tetragonal SnPt4Pd4 in No. 139 by r²SCAN => B0 215 GPa
Ta2Hg2O7 pyrochlore by r²SCAN+rVV10 => cell volume per atom 13.0 Å³/atom